intermetallic CaHf2Rh3 (P4/mmm), (001)-oriented surface, top layer a half layer of Ca, then Rh by DFT (r2SCAN) -> displacement of surface calcium atoms away from the middle of the slab -0.28 Å
Y3CuSiS7 (P63), Mg on Cu's site, in the growth that favours it most by r2SCAN with HSE06 band edges (remark: further charges may be stable) -> defect formation energy of the +1 charge state for EF at the valence band edge -0.65 eV, defect formation energy of the 0 charge state for EF at the valence band edge 2.06 eV
BaCuPO4F (P2_12_12_1), (010)-oriented surface, top layer a half layer of O, then a half layer of O, Cu, O, P, F, BaO, BaO, F, P, O, Cu, 2 O, 2 O and Cu by DFT (r2SCAN) -> local moment on the copper atoms nearest the surface 0.62 μB
intermetallic Ca2PdPtZn (Imm2), (110)-oriented surface, top layer Ca, then PdPt by DFT (r2SCAN) -> vacuum work function 2.41 eV
sodium silver zinc fluoride (NaAgZnF4) (Imma) by r2SCAN with HSE06 band edges (remark: only lower bounds) -> p-type doping limit above the VBM 0.56 eV, EC − EF at the n-type dopability limit 1.72 eV
Mg2CdZn2Te5 (I-4m2), Li on Mg's site by r2SCAN+rVV10 with HSE06 band edges (remark: further charges may be stable) -> unpaired electron number in the q = 0 state 1, unpaired electron number in the q = -1 state 0.00
cesium rubidium cadmium hydride (CsRb2CdH5) (I4/mcm), Rb-on-Cs antisite (RbCs), in equilibrium with the host's decomposition products by r2SCAN with HSE06 band edges -> formation energy with the Fermi level at midgap 0.05 eV
rhodium iridium boride (RhIr5B4) (C2/m), (100)-oriented surface, top layer 2 Ir, then B by DFT (r2SCAN) -> vacuum work function 5.47 eV
zinc-blende ZnSe (F-43m), N on Se's site next to a vacancy of Zn by hybrid DFT (HSE06) (remark: N_Se–v_Zn can rearrange into a lower defect) -> Eb (Fermi energy at mid-gap, > 0 is attractive) -0.43 eV, Eb (Fermi energy at the conduction band edge, > 0 is attractive) -1.61 eV
calcium magnesium nitride (P-3m1), C on the N site (CN) by r2SCAN with HSE06 band edges -> ZPL energy for electron capture by the 0 charge state 1.80 eV, relaxation energy E_rel (electron capture, initial charge 0) 0.63 eV, ⟨ħω⟩ (e⁻ capture, initial q = 0) 58 meV, lower-bound estimate of the Huang–Rhys parameter S for electron trapping in charge state 0 10.8, classical energy barrier to non-radiative electron capture by the defect in charge state 0 0.55 eV, emission peak energy for radiative electron capture in charge state 0 1.18 eV
M'-LuTaO4 (P2/c), (010) surface, ending in 2 O over Lu by DFT (r2SCAN) -> displacement of surface oxygen atoms away from the middle of the slab -0.01 Å
perovskite IrSrO3, neutral Ir vacancy (VIr), in the iridium-rich limit by DFT (r2SCAN) -> unrelaxed defect formation energy 3.43 eV, change in total magnetization 3.3 μB